Computed values

| crystal | case | theory | remark | adsorption energy of the intact molecule, negative when bound [eV] |
|---|---|---|---|---|
| clean Cu(110) surface | bis(ethylcyclopentadienyl)ruthenium adsorbed on a full inhibitor layer of (dimethylamino)trimethylsilane (bound by SiMe3(NMe2) → SiC5H14N* + ½ H2; 1.9 per nm²), 1.08 nm² periodic slab model | optB88-vdW//r2SCAN+rVV10 | not checked against measurements | -1.00 |
| (101) face of α-cristobalite (SiO₂) bearing 4.9 single silanol groups per square nanometer | bis(cyclopentadienyl)ruthenium adsorbed, 1.63 nm² periodic slab model | ωB97M-V//r2SCAN+rVV10 | not checked against measurements | -0.87 |
| (2×1)-O/Mo(110) with 1/2 ML of O at 3-fold sites | HfCl4 adsorbed on a full inhibitor layer of butanethiol (bound by BuSH → C4H9S* + ½ H2; 5.0 per nm²), 1.82 nm² periodic slab model | rev-vdW-DF2//r2SCAN+rVV10 | not checked against measurements | -0.43 |
| clean Ru(0001) surface | HfCl4 adsorbed on a full inhibitor layer of butyltrihydroxysilane (bound by Si(nBu)(OH)3 → SiC4H11O3* + ½ H2; 5.1 per nm²), less one molecule per cell,, 1.57 nm² periodic slab model | optB88-vdW//r2SCAN+rVV10 | not checked against measurements; it binds more strongly between the inhibitors; the reference layer relaxed to a lower form | -0.58 |